First-principles data

Formula & System & Functional & Remark & Result \\
\hline
the aqueous cleavage of the P-O bond of PO(OH)2-OSi(OH)3 (a cluster model of phosphosilicate glass) by HF2⁻ & 3 further explicit waters, etchant at 1 mol/L, associative path & ωB97M-V/C-PCM//B3LYP-D4 & this method missed its lab check & free energy of the pre-reaction complex with respect to the isolated reactants at 25 °C -25.7 kJ mol⁻¹; relative Gibbs energy of TS1 (P-F bond forming and H transfer, 25 °C, separated reactants taken as zero) 76.1 kJ mol⁻¹; G_rel of the intermediate (adduct, 25 °C, separated reactants as reference) 57.7 kJ mol⁻¹; ΔG‡ of TS2 (P–O scission with 3 H transfers, 25 °C) measured from the separated reactants 77.3 kJ mol⁻¹; G(product complex) − G(separated reactants) at 25 °C -10.7 kJ mol⁻¹ \\
the aqueous cleavage of the Si-C bond of SiF3-CH(SiH3)2 (a cluster model of SiC or SiCO) by OH⁻ & 3 further explicit waters, etchant at 1 mol/L, associative path & ωB97M-V/C-PCM//B3LYP-D4 & this method missed its lab check & free energy of the pre-reaction complex with respect to the isolated reactants at 25 °C 37.4 kJ mol⁻¹; free-energy difference at 25 °C (first intermediate, an adduct, minus separated reactants) -68.1 kJ mol⁻¹; Gibbs energy of the second transition state relative to the separated reactants (Si-C breaks, 25 °C) 51.3 kJ/mol; free energy of intermediate 2, with the bond cleaved and a new group on the centre, relative to the isolated reactants at 25 °C 38.8 kJ mol⁻¹; G(product complex) − G(separated reactants) at 25 °C -148.2 kJ mol⁻¹ \\
aqueous cleavage of the Si-N bond of SiF2-NH in the ring SiF2NH(SiH2NH)2 (a cluster model of silicon nitride) by water & extra explicit H2O: 3, medium: pure water, mechanism: associative & LC-ωPBE-D3(BJ)/SMD//B3LYP-D4 & this method missed its lab check & free energy of the pre-reaction complex with respect to the isolated reactants at 25 °C 26.0 kJ mol⁻¹; relative Gibbs energy of TS1 (Si-O formation, 25 °C, separated reactants taken as zero) 54.5 kJ mol⁻¹; free-energy difference at 25 °C (first intermediate, an adduct, minus separated reactants) 42.8 kJ mol⁻¹; Gibbs free energy change from the isolated reactants to the second transition state (hydrogen transfer) at 25 °C 54.2 kJ mol⁻¹; free energy of intermediate 2 (an adduct) with respect to the isolated reactants at 25 °C 22.8 kJ mol⁻¹; relative free energy of TS3 (2 H transfers, 25 °C, isolated reactants = 0) 49.2 kJ mol⁻¹ \\
the aqueous cleavage of the Sn-O bond of Sn(OH)3-OIn(OH)2(H2O) (a cluster model of an oxide of In, Ga, Zn or Sn, such as IGZO or ITO) by oxalic acid & 3 further explicit waters, etchant at 1 mol/L, a path on which the metal first binds the new group & LC-ωPBE-D3(BJ)/SMD//B3LYP-D4 & this method missed its lab check; includes the metal's uptake of water; the metal may hold too few waters; forms with a further bridge, which can be much lower, were left out & free energy of the pre-reaction complex with respect to the isolated reactants at 25 °C -26.2 kJ mol⁻¹; relative Gibbs energy ΔG of the intermediate (bond uncleaved, incoming non-water group bound to the metal, 25 °C, separated reactants as zero) -71.4 kJ mol⁻¹; G(TS2) − G(separated reactants) for the Sn–O bond-breaking step at 25 °C -0.6 kJ mol⁻¹; G(product complex) − G(separated reactants) at 25 °C -15.5 kJ mol⁻¹ \\
Si nitride Si-N bond cleavage by HF + H₃O⁺ (Si(NH₂)₂(OH)-NH₂ cluster, water as solvent) & 3 additional explicit water molecules, 1 M preassociated etchant, associative pathway & r2SCAN-D4/SMD//B3LYP-D4 & this method missed its lab check & free energy of the pre-reaction complex with respect to the isolated reactants at 25 °C -40.3 kJ mol⁻¹; relative Gibbs energy of TS1 (Si-F formation, 25 °C, separated reactants taken as zero) -25.7 kJ mol⁻¹; G_rel of the intermediate (adduct, 25 °C, separated reactants as reference) -127.5 kJ mol⁻¹; G(TS2) − G(separated reactants) for the Si–N bond-breaking step at 25 °C -76.6 kJ mol⁻¹; G(product complex) − G(separated reactants) at 25 °C -183.6 kJ mol⁻¹ \\
reaction in water of the OH⁻ anion with the silicon nitride model compound Si(NH₂)₂F-NHSiH₃ to break the Si–N bond & 1 further explicit water, etchant at 1 mol/L, associative path & ωB97M-V/SMD//B3LYP-D4 & this method missed its lab check; with so few waters the separated reactants lie too high, so the etchant seems too reactive & free energy of the pre-reaction complex with respect to the isolated reactants at 25 °C 18.8 kJ mol⁻¹; relative Gibbs energy of TS1 (Si-O formation, 25 °C, separated reactants taken as zero) 38.7 kJ mol⁻¹; free-energy difference at 25 °C (first intermediate, an adduct, minus separated reactants) -24.9 kJ mol⁻¹; free energy of intermediate 2 (an adduct) with respect to the isolated reactants at 25 °C 17.4 kJ mol⁻¹; G(product complex) − G(separated reactants) at 25 °C -37.9 kJ mol⁻¹ \\
aqueous cleavage of the Si-O bond of Si(OH)-O at a corner of the cage Si4O6, whose other corners bear H (a cluster model of SiO2) by HF2⁻ & explicit solvation by 3 further H2O, 1 mol dm⁻³ etchant, by an associative mechanism & LC-ωPBE-D3(BJ)/SMD//B3LYP-D4 & this method missed its lab check & free energy of the pre-reaction complex with respect to the isolated reactants at 25 °C 17.7 kJ mol⁻¹; relative Gibbs energy of TS1 (Si-F formation, 25 °C, separated reactants taken as zero) 38.9 kJ mol⁻¹; G_rel of the intermediate (adduct, 25 °C, separated reactants as reference) 14.2 kJ mol⁻¹; G(TS2) − G(separated reactants) for the Si–O bond-breaking step at 25 °C 25.9 kJ mol⁻¹; G(product complex) − G(separated reactants) at 25 °C -50.7 kJ mol⁻¹ \\
the aqueous oxidation of the Si-Si bond of SiH2F-SiH3 (a cluster model of silicon) by HO2⁻ & 3 further explicit waters, etchant at 1 mol/L, multistep oxidation & DLPNO-CCSD(T)/CBS//B3LYP-D4 plus ωB97M-V/SMD solvation & this method missed its lab check & free energy of the pre-reaction complex with respect to the isolated reactants at 25 °C 32.0 kJ mol⁻¹; free-energy difference at 25 °C (first intermediate, an adduct, minus separated reactants) 16.4 kJ mol⁻¹; Gibbs energy of the second transition state relative to the separated reactants (Si-O forms and Si-O breaks, 25 °C) 20.5 kJ/mol; free energy of intermediate 2 (an adduct) with respect to the isolated reactants at 25 °C -28.2 kJ mol⁻¹; Gibbs energy of the third transition state relative to the separated reactants (Si-O forms, Si-Si breaks and O-O breaks, 25 °C) -9.2 kJ/mol; G(product complex) − G(separated reactants) at 25 °C -567.7 kJ mol⁻¹ \\